ordered ZnS<sub>0.4</sub>Se<sub>0.2</sub>Te<sub>0.4</sub> (C2/m) | r²SCAN | average nearest-neighbor distance at the 6-coordinate Zn site: 2.734 Å
ordered In<sub>0.25</sub>Ga<sub>0.75</sub>P<sub>0.25</sub>Sb<sub>0.75</sub> (P3m1) | PET-OMAD-S (machine-learned potential) | lowest optical phonon frequency at Γ (imaginary shown as negative): 28.89 1/cm
sodium vanadium hydride Na<sub>3</sub>VH<sub>6</sub> (R-3), on the lattice of Na3CrH6 | PBEsol+SOC | near-Fermi-level density of states (DOS, window half-width ≈ 0.2 eV): 0.691 states/eV per atom | maximum site-projected spin moment: 1.732 Bohr magnetons | maximum absolute site-resolved orbital moment m<sub>orb</sub>: 0.076 Bohr magnetons
Zr3S2SeTe3 (R3) | HSE06 (remark: doubtful: it includes the strain energy of another functional's geometry) | E<sub>form</sub>: -1.36 eV atom⁻¹
BeZn<sub>2</sub>Ge<sub>3</sub>As<sub>6</sub> (C2) | HSE06 (remark: doubtful) | theoretical VBM–CBM gap: 0.34 eV
intermetallic Ni<sub>5</sub>AuSn<sub>6</sub> (R-3), -1.5% biaxial strain in the (0001) plane | vdW-DF-cx | near-Fermi-level density of states (DOS, window half-width ≈ 0.4 eV): 0.481 states/eV per atom
intermetallic HfAuAl (P6<sub>3</sub>/mmc), on the lattice of NbAuAl | r2SCAN-L | near-Fermi-level density of states (DOS, window half-width ≈ 0.2 eV): 0.730 states/eV per atom
barium copper palladium oxide Ba<sub>4</sub>CuPdO<sub>6</sub> (C2/m) | r²SCAN | mean atomic volume: 17.2 Å³/atom
mercury(II) oxide (R3m) | HSE06 | theoretical VBM–CBM gap: 0.00 eV [measured: HgO (Pnma): band gap = 2.15 eV (300 K)]
VTa4TiC6 (P-3m1) | PET-OMAD-S (machine-learned potential) | E<sub>form</sub>: -0.72 eV atom⁻¹
RbBa2TaO5 (Immm) | MACE-MPA-0 (machine-learned potential) | mean atomic volume: 18.7 Å³/atom
tantalum gallium germanide Ta<sub>4</sub>GaGe (I422) | HSEsol+SOC | theoretical VBM–CBM gap: 0.00 eV
Hg<sub>6</sub>S<sub>3</sub>Se<sub>2</sub>Te (P3m1) | r²SCAN (remark: without LO-TO splitting) | highest-frequency Γ mode without LO–TO splitting: 265 1/cm
samarium iridium germanide SmIr<sub>2</sub>Ge<sub>2</sub> (I4/mmm) | TM (remark: doubtful: the cell isn't fully relaxed) | near-Fermi-level density of states (DOS, window half-width ≈ 0.2 eV): 1.357 states/eV per atom | spin polarization around the Fermi energy: 74.07 % | maximum site-projected spin moment: 5.307 Bohr magnetons
CuSn3O4 (Pmm2) | HSE06 | theoretical VBM–CBM gap: 0.00 eV
In<sub>2</sub>GaBSb<sub>4</sub> (Pmm2) | PET-OMAD-S (machine-learned potential) | G<sub>VRH</sub>: 23.79 GPa | modulus of elasticity (Hill average): 61.86 GPa | Poisson's ratio ν<sub>H</sub> in the Hill approximation: 0.300 | estimated Vickers hardness (empirical correlation): 3.592 GPa | polycrystalline longitudinal sound velocity: 3.771 km/s | shear sound speed (polycrystalline): 2.014 km/s